Computed values

When the (123) face of Ca3Pd2Ga9 [No. 71] is calculated with r2SCAN+rVV10, the specific surface energy is 1.18 J/m2. We ran r2SCAN+U on Mg7SnGe8O24 [No. 146] (without spin polarization) and found that its calculated energy gap is 1.97 eV. We ran r2SCAN+rVV10 on the (20-1) face of dibromodichlorosilane [No. 14] and found that its specific surface energy is 0.10 J/m2. When the (10-1) face of Ba2Cu2HfSe5 [No. 12] is calculated with r2SCAN+rVV10, the IP is 4.70 eV. When Ag2CdSiSe4 [I-42m] is calculated with DD-r2SCANH with spin-orbit coupling, the Eg^dir − Eg (DD-r2SCANH) is 0.00 eV. When the (0001) surface of Y5Si3 [P63/mcm] is calculated with r2SCAN+rVV10, the specific surface energy is 1.37 J/m2. When KP3O8 [No. 147] is calculated with DFT-r2SCAN, the ΔHf is -2.25 eV atom⁻¹. When Ge3Sb4O12 [No. 220] is calculated with r2SCAN+rVV10, the shear modulus is 40 GPa and the modulus of elasticity in tension is 94 GPa. When YNi3Ge2 [No. 12] is calculated with DFT-r2SCAN, the ρ is 7.69 g/cm3, the formation energy with respect to competing phases is -10 meV/atom, the crystal binding energy relative to isolated atoms is 4.93 eV atom⁻¹ and the N(EF) is 0.50 per eV per atom. When SrTm2O4 [No. 62] is calculated with r2SCAN+rVV10 (remark: 4f moments left out), the magnetic moment is 0.00 μ_B/atom. When the (201) surface of PtTe [P42/m] is calculated with r2SCAN+rVV10, the specific surface energy is 0.99 J/m2. When Ba3Y4O9 [No. 155] is calculated with DFT-r2SCAN, the shear modulus is 50 GPa and the modulus of elasticity in tension is 131 GPa. When FeCo3Al2 [No. 164] is calculated with DFT-r2SCAN, the ΔHf is -0.41 eV atom⁻¹. When the (210) face of Li2CdSnSe4 [No. 33] is calculated with r2SCAN+rVV10, the IP is 5.80 eV. We ran r2SCAN+U on Sr16Co7Nb8SbO48 [C2/m] and found that its maximum local magnetic moment is 3.05 Bohr magnetons, its saturation magnetisation μ_0M_s is 0.02 T, its magnitude of the spin polarisation of the Fermi-level density of states is 100 % and its energy gain of the FM state over the most stable alternative spin configuration is -20 meV per magnetic atom. We ran DFT-r2SCAN on the (010) face of Mn3FeGe2 [No. 38] and found that its specific surface energy is 1.21 J/m2. When the (100) face of TiRh2Cu [No. 123] is calculated with r2SCAN+rVV10, the specific surface energy is 2.64 J/m2. We ran DFT (LDA) on the (20-21) face of kotulskite (palladium monotelluride) [No. 194] and found that its work function φ is 4.94 eV. We ran DFT-r2SCAN on Nb2Fe3Ir [P63/mmc] and found that its ρ is 10.57 g/cm3, its formation energy with respect to competing phases is 54 meV/atom, its crystal binding energy relative to isolated atoms is 5.87 eV atom⁻¹ and its N(EF) is 0.87 per eV per atom. When the Pt(In) defect in In2SnTe [No. 122] is calculated with the study of a defect (r2SCAN+rVV10, against HSE06's band edges), the defect formation energy at mid-gap under the most favorable growth conditions is 2.73 eV. When the (010) face of K3GaS3 [No. 14] is calculated with DFT-r2SCAN, the specific surface energy is 0.28 J/m2. We ran DFT-r2SCAN on the (11-20) face of Re3Pd [No. 194] and found that its specific surface energy is 3.03 J/m2. We ran DFT-r2SCAN on ZrBe2 [P6/mmm] and found that its ΔHf is -0.19 eV atom⁻¹. We ran r2SCAN+rVV10 on Pr2Au5Zn5 [Pmmm] and found that its cell volume per atom is 18.8 Å3/atom. When the (112) surface of CdBeSe2 [P-4m2] is calculated with r2SCAN+rVV10, the specific surface energy is 0.49 J/m2. We ran DFT-r2SCAN on the V(Ga) (q = 0) defect in AuGaTe [No. 14] and found that its change in net spin moment caused by a single vacancy is 0.91 Bohr magnetons. We ran DFT-r2SCAN on RbPt4Ga4 [I4/m] and found that its cell volume per atom is 20.1 Å3/atom. We ran a hydrogen-like model (on r2SCAN's band mass) on the Li(Cd) defect in Cu2CdGeTeS3 [No. 8] (remark: a hydrogen-like estimate) and found that its acceptor level above the VBM is 0.05 eV and its trap depth of the deepest defect level, relative to the nearest band edge is 0.05 eV. When the C(i) defect in Zr10Si3Sb3 [No. 189] is calculated with DFT-r2SCAN, the binding energy of a single interstitial C atom is 2.44 eV, the change in cell volume induced by one extra carbon atom is -2.7 Å^3 and the net cell magnetic moment change ΔM for one added C atom is 0.00 Bohr magnetons. When ScNi4Si [No. 65] is calculated with DFT-r2SCAN, the ρ is 6.82 g/cm3, the formation energy with respect to competing phases is 5 meV/atom, the crystal binding energy relative to isolated atoms is 5.13 eV atom⁻¹ and the N(EF) is 0.62 per eV per atom. When delta-rubidium lead triiodide is calculated with an optimally tuned hybrid (PBE-based, with a spin-orbit correction), the calculated Eg^dir − Eg (optimally tuned hybrid) is 0.06 eV. We ran r2SCAN+rVV10 on the (111) face of Sc6Os7Al16 [No. 225] and found that its specific surface energy is 2.06 J/m2.